Computed values

compound & system & method & remark & Ne Bader charge [e] & displacement of the most displaced atom of the amorphous host [Å] & strain energy of the glass network [eV] & locked-in strain energy following removal of the guest species [eV] \\
\hline
amorphous SnO2 & one Ne atom, at one cell's bottleneck, in a ring of 4 Sn and 4 O atoms, centred 1.66 Å from the nearest atom of the undisturbed glass, closest contact Ne to O 2.08 Å, at the transition state & r²SCAN+rVV10 & a learned potential made the glass; bonds of the glass change & -0.07 & 1.05 & 0.93 & 0.04 \\